DFT results

Crystal, Symmetry, Theory, Remark, Result
CaSn2F6, "P1, triclinic", r2SCAN+rVV10, -, ρ_calc 4.80 g/cm^3; formation energy with respect to competing phases -1 meV per atom; cohesive energy (E_coh) 4.67 eV atom⁻¹
ScMoC2, R-3m, DFT (r2SCAN), -, lowest optical phonon frequency at Γ 120 cm^-1; frequency of the highest optical mode at q = 0 neglecting LO–TO splitting 721 cm^-1
Na3Cu3As2, "R-3m, rhombohedral", "r2SCAN+rVV10 with independent particles and HSE06's gap, where absorption reaches 1 per μm", "by direct transitions alone, 0.29 eV above the indirect gap", photon energy at which the absorption coefficient reaches 1 μm⁻¹ 1.17 eV
magnesium orthovanadate, "Cmce, orthorhombic", DFT (r2SCAN), -, formation energy per atom -2.8 eV atom⁻¹